Simulation summary

According to r2SCAN + transition-state theory, interstitial H in amorphous In-Ga-Zn-O with an In:Ga:Zn atomic ratio of 2:1:2 (161-atom sample no. 7) (remark: a learned potential made the glass; not checked against measurements) has a ratio of the proton's diffusivity to the deuteron's (at 100 °C) of 1.9.

At the r2SCAN + transition-state theory level, H interstitial in an amorphous In-Zn mixed oxide (In:Zn = 5:1 by moles of metal) (174-atom sample no. 3) (remark: a learned potential made the glass; not checked against measurements) shows a ratio of the proton's diffusivity to the deuteron's (at 100 °C) of 3.7, a ratio of the proton's diffusivity to the deuteron's (at 200 °C) of 2.5 and a ratio of the proton's diffusivity to the deuteron's (at 400 °C) of 1.8.

According to r2SCAN + transition-state theory, interstitial H in amorphous In-Ga-Zn-O with an In:Ga:Zn atomic ratio of 4:1:1 (174-atom sample no. 2) (remark: a learned potential made the glass; not checked against measurements) has a ratio of the proton's diffusivity to the deuteron's (at 100 °C) of 3.0 and a ratio of the proton's diffusivity to the deuteron's (at 200 °C) of 2.3.

At the r2SCAN + transition-state theory level, interstitial H in amorphous In-Ga-Zn oxide (In:Ga:Zn = 1:4:1) (174-atom sample no. 7) (remark: a learned potential made the glass; not checked against measurements) shows a ratio of the proton's diffusivity to the deuteron's (at 100 °C) of 1.3, a ratio of the proton's diffusivity to the deuteron's (at 200 °C) of 1.3, a ratio of the proton's diffusivity to the deuteron's (at 300 °C) of 1.3 and a ratio of the proton's diffusivity to the deuteron's (at 400 °C) of 1.3.